DFT results

Formula; Space group; Case; Functional; Remark; Surface energy γ [J m-2]
(11-20)-oriented rhombohedral Al3In2P3Sb2 surface; No. 160; film thickness 4.2 Å; HSE06 hybrid DFT; doubtful: it includes the strain energy of another functional's geometry; 0.4
(10-11)-oriented trigonal InZn2Sb2 surface; No. 164; film thickness 13.4 Å; HSE06 hybrid DFT; doubtful: it includes the strain energy of another functional's geometry; 0.3